Task: estimate the r²SCAN result for the (11-20) face of Nb₁₃Pd₃ (space group R-3m).
Answer: surface energy per unit area 2.26 J m⁻²

Task: estimate the GGA-PBEsol result for Ca3N (space group P-3m1).
Answer: formation energy per atom -0.60 eV atom⁻¹

Task: estimate the r2SCAN with the coupling to phonons result for Zr4NbN4 (space group I4/m).
Answer: electronic heat capacity coefficient calculated with r2SCAN, after any correction for spin-orbit interaction 10.19 mJ/(mol K²)

Q: What does Eliashberg theory (on r2SCAN's linear response, with PBEsol's spin-orbit correction) give for TaSn₂ (space group Fddd)?
A: The clean-limit coherence length (r2SCAN, with any SOC correction) is 64 nm, the r2SCAN λ⟨ω²⟩ with spin-orbit correction where applied is 101 meV² and the ω_ln is 8.6 meV.